Computed values

| compound | symmetry | case | method | remark | result |
|---|---|---|---|---|---|
| In₇Te₁₀ | R32 | at 3 gigapascals | CAM-B3LYP | - | calculated E_g^dir 4.335 eV |
| ordered Cd₀.₇₅Hg₀.₂₅Se | Pm3̄m | - | DFT-LDA | - | V/N 22.0 Å³/atom |
| Pb2Mg6Se7S | Cm | - | DFT (PBEsol) | doubtful: it relaxed to a cell whose proportions differ from the given one's by over 8% | E_form -1.04 eV per atom |
| FeS6F2 | P-1 | spins alternating (010) planes | rev-vdW-DF2 | - | total magnetic moment per atom 0.00 Bohr magnetons per atom |
| Fe5Ir | Cmmm | - | DFT (PBEsol) | - | distance from iridium to the furthest atom in its first coordination sphere 2.502 Å |
| ordered CdTe₀.₇₅Se₀.₂₅ | P4̄3m | (001) biaxial strain, ε = -1.6% | bond-order (force field) | - | V/N 31.8 Å³/atom |
| Cs₂Rb₂HgSb₂ | R3̄m | under biaxial strain of +2% in the (0001) plane, other dimensions fixed | hybrid DFT (HSE06) | - | calculated E_g^dir 1.347 eV; hole effective mass (harmonic mean over directions) 1.282 m₀; E_strain 3.035 meV atom⁻¹; mean in-plane normal stress in the tension-positive convention 0.438 GPa |
| Fe₄Co₂PdNi | P4mm | at 6 gigapascals | DFT-LDA | - | total magnetic moment per atom 1.88 Bohr magnetons per atom |
| Ti₃Se₄Te₂ | P6̄m2 | in the Mo₃Se₄Te₂ lattice | HSE06+D3(BJ) | - | mean density of states in a window of roughly ±0.2 eV centred on E_F 0.261 states/eV per atom |
| FeGaSn | Pmmm | - | DFT-LDA | not the ground state; doubtful | E_form -0.05 eV per atom |
| CaFeAs2O6 | R3 | - | DFT (r2SCAN) | - | V/N 14.4 Å³/atom |
| UAl₂ | Fd3̄m | ε_[001] = +2%, uniaxial | CHGNet 0.3.0 (machine-learned potential) | - | V/N 19.2 Å³/atom |
| In4NPBi2 | P3m1 | at 8 GPa | hybrid DFT (HSE06) | - | calculated band gap 0.00 eV |
| VReFe4 | F-43m | +2% biaxial strain in the (001) plane | DFT-LDA | - | total magnetic moment per atom 0.52 Bohr magnetons per atom |
| ordered W₀.₅Mo₀.₅IrNi₂ | Amm2 | - | hybrid DFT (HSE06) | - | calculated band gap 0.00 eV |
| Co₅PtAl₆ | Cmmm | - | DFT-LDA | - | total magnetic moment per atom 0.08 Bohr magnetons per atom |
| YPdAl₅ | P4/mmm | - | LDA+U | - | V/N 17.6 Å³/atom |
| PtNi₃S₆ | R3 | - | DFT (PBEsol) | - | mean density of states in a window of roughly ±0.4 eV centred on E_F 0.563 states/eV per atom |
| C₂₂H₁₈B₂ | P2₁/c | at 8 gigapascals | rVV10 | - | calculated band gap 1.53 eV |
| CoIn₂ | Fddd | ε_[001] = +0.75%, uniaxial | MACE-MPA-0 (machine-learned potential) | - | E_strain 0.437 meV atom⁻¹; σ_uniaxial (tensile > 0) 1.006 GPa |
| GaAlN2 | Cm | +1.5% biaxial strain in the (100) plane | DFT (r2SCAN) | - | electron band mass 0.25 m₀ |
| V₃Co | Pm3̄n | (110) biaxial strain, ε = +1% | PET-OMat-S (machine-learned potential) | - | E_strain 2.613 meV atom⁻¹; mean in-plane normal stress in the tension-positive convention 3.297 GPa |
| Mo₂GaC | P6̄m2 | under +0.75% shear between [11̄00] and [112̄0] | MS0 | doubtful: the average over energy may be far from the value at the Fermi level itself, and can even change the other way | mean density of states in a window of roughly ±0.2 eV centred on E_F 0.537 states/eV per atom |
| In2Ga4AlP7 | R3m | at 1.5 GPa | DFT (PBEsol) | - | V/N 21.2 Å³/atom |